Task: estimate the DFT (PBEsol) result for SrCaPI (R3m, no. 160).
Answer: θD from elastic constants 245.9 K

Task: estimate the CAM-B3LYP+SOC result for K2CdPbO4 (I-42m, no. 121).
Answer: theoretical Eg 5.16 eV